Simulation summary

## a-InGaZnO4 obtained at a quenching rate of 3 K ps⁻¹, O atom (bonded to 1 Ga and 2 Zn; 3.98 Å from the defect) at an O vacancy holding one H (charge +1; as H on metal; the missing O was bonded to 2 In and 1 Ga; nearest metals Ga at 1.8 Å, In at 2.0 Å, In at 2.4 Å, Zn at 3.2 Å and Zn at 3.3 Å)
r2SCAN results
remark: such values missed their lab check; a learned potential made the glass
C_Q (e²qQ/h) of ¹⁷O: 5.24 MHz
quadrupole asymmetry parameter η: 0.52

## amorphous phase of In-Ga-Zn-O with 3:1:1 cation stoichiometry, O atom (neighbours In at 2.11 Å (which has 5 O), In at 2.14 Å (6 O), In at 2.18 Å (6 O), In at 2.31 Å (4 O); 2.59 Å from the defect) at an O vacancy (charge 0; the missing O was bonded to 4 In; nearest metals In at 1.9 Å, In at 2.0 Å, In at 2.6 Å, In at 2.6 Å and In at 3.6 Å)
HSE06 on r2SCAN geometries results
remark: such values missed their lab check; a learned potential made the glass
C_Q (e²qQ/h) of ¹⁷O: -2.16 MHz
quadrupole asymmetry parameter η: 0.81

## amorphous In-Ga-Zn oxide (In:Ga:Zn = 1:3:6), O atom (bonded to 2 Ga and 1 Zn at 1.84 to 2.01 Å), defect-free, quenched sample 1
r2SCAN with semicore states results
remark: such values missed their lab check; a learned potential made the glass
C_Q (e²qQ/h) of ¹⁷O: 5.15 MHz

## amorphous Ga-Zn-O with Ga:Zn = 1:1, O atom (neighbours Ga at 1.88 Å (which has 4 O), Ga at 1.91 Å (4 O), Zn at 2.13 Å (4 O), Zn at 2.28 Å (4 O); 2.75 Å from the defect) at interstitial H (charge -1; as H on metal; nearest metals Zn at 1.6 Å, Ga at 2.6 Å, Zn at 2.6 Å, Zn at 3.0 Å and Ga at 3.1 Å)
LAK on r2SCAN geometries results
remark: such values missed their lab check; a learned potential made the glass; usually not the lowest form at this charge; the sign means little, as η is near 1
C_Q (e²qQ/h) of ¹⁷O: -3.34 MHz
quadrupole asymmetry parameter η: 0.94

## amorphous phase of In-Ga-Zn-O with 3:1:2 cation stoichiometry, O atom (bonded to 3 In and 1 Zn; 2.73 Å from the defect) at interstitial H (charge -1; as H on metal; nearest metals Zn at 1.6 Å, In at 2.1 Å, Zn at 2.6 Å, Zn at 2.7 Å and Zn at 3.1 Å)
r2SCAN results
remark: such values missed their lab check; a learned potential made the glass; usually not the lowest form at this charge; the sign means little, as η is near 1
C_Q (e²qQ/h) of ¹⁷O: -1.45 MHz
quadrupole asymmetry parameter η: 0.95

## amorphous phase of In-Ga-Zn-O with 2:3:1 cation stoichiometry, O atom (bonded to 1 In and 2 Ga; 3.91 Å from the defect) at an O vacancy (charge +2; the missing O was bonded to 1 In and 2 Ga; nearest metals Ga at 2.2 Å, In at 2.3 Å, Ga at 2.4 Å, Ga at 3.4 Å and Zn at 3.5 Å)
HSE06 on r2SCAN geometries results
remark: such values missed their lab check; a learned potential made the glass
C_Q (e²qQ/h) of ¹⁷O: 3.56 MHz

## amorphous phase of In-Ga-Zn-O with 4:2:3 cation stoichiometry, O atom (bonded to 1 In, 1 Ga and 1 Zn at 1.84 to 2.13 Å), defect-free quenched configuration #3
LAK on r2SCAN geometries results
remark: such values missed their lab check; a learned potential made the glass
C_Q (e²qQ/h) of ¹⁷O: 4.08 MHz

## amorphous phase of In-Ga-Zn-O with 1:1:4 cation stoichiometry, O atom (bonded to 1 In, 1 Ga and 2 Zn; 2.89 Å from the defect) at an O vacancy (charge +2; the missing O was bonded to 1 In, 1 Ga and 1 Zn; nearest metals In at 2.3 Å, Zn at 2.5 Å, Ga at 2.7 Å, In at 3.4 Å and In at 3.5 Å)
HSE06 on r2SCAN geometries results
remark: such values missed their lab check; a learned potential made the glass; the sign means little, as η is near 1
C_Q (e²qQ/h) of ¹⁷O: 2.98 MHz

## amorphous phase of In-Ga-Zn-O with 1:1:2 cation stoichiometry, O atom (bonded to 1 In, 1 Ga and 1 Zn; 3.32 Å from the defect) at an O vacancy (charge +2; the missing O was bonded to 2 Ga and 1 Zn; nearest metals Ga at 2.1 Å, Zn at 2.4 Å, Zn at 3.1 Å, Ga at 3.2 Å and Zn at 3.5 Å)
r2SCAN results
remark: such values missed their lab check; a learned potential made the glass
C_Q (e²qQ/h) of ¹⁷O: 4.97 MHz
quadrupole asymmetry parameter η: 0.39

## amorphous phase of In-Ga-Zn-O with 5:1:3 cation stoichiometry, O atom (bonded to 1 In, 1 Ga and 2 Zn; 2.89 Å from the defect) at an O vacancy (charge 0; the missing O was bonded to 2 In and 2 Zn; nearest metals Zn at 1.7 Å, Zn at 1.8 Å, In at 2.4 Å, In at 2.7 Å and Zn at 2.7 Å)
r2SCAN results
remark: such values missed their lab check; a learned potential made the glass
C_Q (e²qQ/h) of ¹⁷O: 2.52 MHz
quadrupole asymmetry parameter η: 0.60

## amorphous In-Ga-Zn oxide (In:Ga:Zn = 2:1:1), O atom (bonded to 1 In, 1 Ga and 1 Zn; 2.71 Å from the defect) at an O vacancy holding two H (charge 0; as two H on metals; the missing O was bonded to 3 In and 1 Zn; nearest metals In at 2.0 Å, In at 2.2 Å, In at 2.3 Å, Zn at 3.1 Å and Ga at 3.6 Å)
r2SCAN results
remark: such values missed their lab check; a learned potential made the glass
C_Q (e²qQ/h) of ¹⁷O: 5.62 MHz
quadrupole asymmetry parameter η: 0.54

## amorphous phase of In-Ga-Zn-O with 3:2:1 cation stoichiometry, O atom (neighbours Ga at 1.87 Å (which has 4 O), Ga at 1.92 Å (4 O), Ga at 1.92 Å (4 O); 2.65 Å from the defect) at an O vacancy holding one H (charge +1; as H on metal; the missing O was bonded to 2 In and 2 Ga; nearest metals Ga at 2.1 Å, In at 2.2 Å, In at 2.2 Å, Ga at 2.4 Å and In at 3.5 Å)
r2SCAN results
remark: such values missed their lab check; a learned potential made the glass
C_Q (e²qQ/h) of ¹⁷O: 4.85 MHz
quadrupole asymmetry parameter η: 0.09

## amorphous In-Zn-O with In:Zn = 1:3, O atom (bonded to 4 Zn; 3.74 Å from the defect) at interstitial H (charge +1; as a hydroxyl; nearest metals Zn at 2.3 Å, Zn at 2.3 Å, Zn at 2.5 Å, Zn at 2.5 Å and In at 2.6 Å)
LAK on r2SCAN geometries results
remark: such values missed their lab check; a learned potential made the glass
C_Q (e²qQ/h) of ¹⁷O: 1.79 MHz

## amorphous In-Zn-O with In:Zn = 5:1, O atom (bonded to 4 In at 2.17 to 2.28 Å), defect-free quenched configuration #1
r2SCAN results
remark: such values missed their lab check; a learned potential made the glass
C_Q (e²qQ/h) of ¹⁷O: 2.93 MHz
quadrupole asymmetry parameter η: 0.57

## amorphous In-Zn-O with In:Zn = 1:1, O atom (bonded to 2 In and 2 Zn at 1.95 to 2.21 Å), defect-free quenched configuration #1
r2SCAN with semicore states results
remark: such values missed their lab check; a learned potential made the glass
C_Q (e²qQ/h) of ¹⁷O: 1.28 MHz

## amorphous In-Zn-O with In:Zn = 2:1, O atom (bonded to 3 In and 1 Zn at 1.97 to 2.27 Å), defect-free quenched configuration #2
r2SCAN with semicore states results
remark: such values missed their lab check; a learned potential made the glass; the sign means little, as η is near 1
C_Q (e²qQ/h) of ¹⁷O: -2.22 MHz